{"compound": "hydroxylated monoclinic ZrO₂(1̄11) surface (4.5 bridging OH/nm²)", "system": "surface Zr atom (bonded to 6 O, and to S of the adsorbate; 1.7 Å below the adsorbate-free surface's top heavy atom) beside reacted EtSH (split into C2H5S (on Zr) and H (on O)), adsorbate coverage of 0.75 per nm²", "method": "r²SCAN+rVV10", "remark": "other products may be lower", "shortest Zr-O bond distance [Å]": 2.08, "longest Zr–O bond length [Å]": 2.31, "d(Zr–S_ads) [Å]": 2.61}
{"compound": "dehydrated amorphous SiO₂ with strained, exposed Si sites and 1.4 free OH/nm²", "system": "C atom (bonded to 2 H, O and C) of intact adsorbed BuOH, adsorbate coverage of 0.69 per nm²", "method": "HSE06 ΔSCF on r²SCAN+rVV10 geometries", "remark": "its lab check passed, but had no case like this; one small patch, and a learned potential made the glass; the surface is metastable, as it has a lower form", "C 1s XPS peak position on a binding-energy scale zeroed at the adsorbate-free surface's vacuum level and calibrated with one measured line [eV]": 293.33}
{"compound": "gaseous AlI2⁺", "system": "singlet, cation of: aluminium diiodide", "method": "ωB97X-D3(BJ)", "ω_harm (mode 1 of 4, numbered by increasing wavenumber) [cm-1]": 101, "ω_harm (mode 2 of 4, numbered by increasing wavenumber) [cm-1]": 103, "ω_harm (mode 3 of 4, numbered by increasing wavenumber) [cm-1]": 191, "ω_harm (mode 4 of 4, numbered by increasing wavenumber) [cm-1]": 610}
{"compound": "the gas-phase reaction TaF4(OH) → TaF4 + OH", "method": "ωB97M(2)//PBE0-D3(BJ)", "remark": "not checked against measurements", "BDE at 298 K [kJ mol⁻¹]": 485.3}
{"compound": "single ruthenium atom on the (0001) face of magnesium", "method": "RPBE", "remark": "the same calculation in r2SCAN+rVV10 missed its lab check on barriers; the adatom is metastable, as it's lower once it enters or rearranges the surface; functionals disagree on its spin", "lowest hopping diffusion barrier [eV]": 0.133, "activation barrier for atomic exchange between the adatom and the surface layer [eV]": 0.099}
{"compound": "bare Mo(110) surface", "system": "reaction C4H7O* + H2 → butanal + H* at a full inhibitor layer of butanal (bound by butanal → C4H7O* + ½ H2; 5.9 per nm²), 1.54 nm² periodic slab model", "method": "RPBE//r²SCAN+rVV10", "remark": "r2SCAN+rVV10 missed its lab check on layers' densities and losses; a lower path may exist; the reference surface relaxed to a lower form; the saddle may be that of another motion", "transition-state level, with the zero of energy at the separated reactants [eV]": 0.97, "largest step barrier relative to a minimum on the path [eV]": 1.11}
{"compound": "the second intermediate in the aqueous cleavage of the Ga-O bond of Ga(OH)2(H2O)-OGa(OH)2(H2O) (a cluster model of Ga2O3) by HO2⁻ (keeping its O-O bond)", "system": "3 further explicit waters, etchant at 1 mol/L, a path on which the metal first binds the new group; at this point: with the bond whole and a new group other than water on the metal", "method": "B3LYP-D4/C-PCM", "r(Ga–O_leaving) [Å]": 1.830}
{"compound": "AlH₃Br* + ScBr₂* → AlH₂Br* + ScHBr₂* on Al₃Sc(111) (Al/Sc termination)", "method": "harmonic transition-state theory on r²SCAN+rVV10//rev-vdW-DF2", "remark": "the same calculation in rev-vdW-DF2 missed its lab check on barriers; further bonds break past the saddle", "300 °C reverse rate constant per site at unit coverages, log10(k/s⁻¹)": 9.2}
{"compound": "gaseous SbHF⁻", "system": "anion of: fluorohydridoantimony", "method": "ωB97M-V//ωB97X-D3(BJ)", "spin degeneracy of the electronic ground state": 1}
{"compound": "gaseous CF3CHCF3", "method": "ωB97M-V//ωB97X-D3(BJ)", "remark": "not checked against measurements", "IE_ad (rearranged cation structure) [eV]": 9.27}
{"compound": "reaction Zn(C2H5)(acac)* → Zn(acac)* + C2H5* on Cu(111)", "system": "acac: acetylacetonate", "method": "optB88-vdW//rev-vdW-DF2", "remark": "this method puts whole depositions too far uphill", "ΔE_r (each adsorbed species calculated separately) [eV]": 0.15}
{"compound": "the gas-phase dissociative ionization e⁻ + Si(OH)(OtBu)2 → Si(OtBu)2⁺ + OH + 2 e⁻", "method": "ωB97M-V//ωB97X-D3(BJ)", "remark": "not checked against measurements", "thermodynamic threshold energy at 0 K [eV]": 11.23}
{"compound": "Si DB backed by three O atoms near the Si₀.₇₅Ge₀.₂₅(001)/SiO₂ interface, Si₀.₇₅Ge₀.₂₅ strained to Si", "system": "3.6 Å into the amorphous SiO2 from interface 2, total charge 0, reaction: Si-H + HF → Si-F + H2", "method": "r²SCAN+rVV10", "remark": "one path at one site in one model; the products have a lower arrangement; not checked against measurements", "reverse energy barrier [eV]": 2.56, "E_FS − E_IS [eV]": -0.96}
{"compound": "ferroelectric orthorhombic (Pca2_1) Hf₀.₇₅Zr₀.₂₅O₂ with 1.56% uncompensated oxygen vacancies (per O site)", "system": "fully relaxed, one Hf₂₄Zr₈O₆₃ special quasirandom structure (SQS), single-domain, x_1 along the long axis and x_3 along P, with P referenced to fluorite", "method": "LDA", "remark": "not checked against measurements", "C11 [GPa]": 418, "C22 [GPa]": 404, "C33 [GPa]": 376, "C23 [GPa]": 135, "C13 [GPa]": 132, "C12 [GPa]": 171}
{"compound": "β-Si3N4", "space_group": "P63/m", "system": "Cr migration by the interstitial mechanism, path: the lowest for long-range travel along one line, charge +1", "method": "r²SCAN", "remark": "the supercell may bias an open shell's anisotropy; not checked against measurements", "slope of migration energy vs. tensile biaxial strain in the (001) plane [meV/%]": -13, "strain derivative of the migration barrier for uniaxial stress along [100] (tensile strain positive) [meV/%]": -4}
{"compound": "tetragonal rutile SnO₂", "system": "substitutional In impurity at the Sn site, -1 charge state, 1 × 10²⁰ defects per cm³, excluding phonon scattering by free carriers", "method": "HSE06 (partly with r²SCAN force constants) + T-matrix and Boltzmann transport", "remark": "the same calculation in r2SCAN missed its lab check on dopants that give free carriers; the defect's scattering is probably a little low", "average phonon-defect scattering rate at 1.5 THz [ns⁻¹]": 0.095, "average phonon-defect scattering rate at 2 THz [ns⁻¹]": 0.35, "average phonon-defect scattering rate at 3 THz [ns⁻¹]": 7.2, "average phonon-defect scattering rate at 4 THz [ns⁻¹]": 14, "average phonon-defect scattering rate at 6 THz [ns⁻¹]": 21, "average phonon-defect scattering rate at 8 THz [ns⁻¹]": 49}